| Compound | System | Method | Remark | Result |
|---|---|---|---|---|
| SiO2(101) (α-cristobalite, single SiOH: 4.9 nm⁻²) | C atom (in C8H8O2Ru; bonded to O and Ru; one of 2 alike) of the adsorbed product of the step Ru(chd)(CO)3 → Ru(chd)(CO)2* + CO (chd = 1,3-cyclohexadiene), coverage 0.61 per nm² | PBEsol ΔSCF on r²SCAN+rVV10 geometries | not checked against measurements; the product may have lower forms | core-level C 1s binding-energy shift (relative to C bonded to O and Ru in gaseous Ru(chd)(CO)3) -1.01 eV |
| Mo(110) slab with a p(2×1) array of O adatoms in threefold-coordinated hollows (½ monolayer) | C atom (bonded to 3 H and Al, and to Mo of the surface) of intact adsorbed AlMe3, coverage 0.89 per nm² | r²SCAN ΔSCF on r²SCAN+rVV10 geometries | not checked against measurements; at best metastable, as a reacted form is lower | ΔE_B(C 1s) relative to C bound to 3 H and Al in gaseous Me3Al, after adding the work function Φ of the adsorbate-free surface -1.01 eV; initial-state part of the C 1s shift (relative to C bonded to 3 H and Al in gaseous AlMe3, after adding the adsorbate-free surface's work function) 1.93 eV; final-state (screening) part of the C 1s shift (relative to C bonded to 3 H and Al in gaseous AlMe3, after adding the adsorbate-free surface's work function) -2.94 eV |
| bare, unpassivated (001) surface of the monoclinic polymorph of HfO2 | C atom (in CH3O; bonded to 3 H and O) of reacted MeOH (split into CH3O (on Hf) and H (on O)), coverage 0.95 per nm² | PBEsol ΔSCF on r²SCAN+rVV10 geometries | not checked against measurements; the surface is metastable, as it has a lower form; other products may be lower | C 1s binding energy shift relative to C bonded to 3 H and O in gas-phase methanol -0.76 eV |
| adsorbate-free Ru (0001) facet | C atom (bonded to 3 H and Si; C-Si 1.86 Å; one of 2 alike) of intact adsorbed SiHMe3, coverage 0.99 per nm² | PBEsol ΔSCF on r²SCAN+rVV10 geometries | not checked against measurements; at best metastable, as a reacted form is lower | core-level C 1s binding-energy shift (relative to C bonded to 3 H and Si in gaseous SiHMe3, after adding the adsorbate-free surface's work function) -0.96 eV |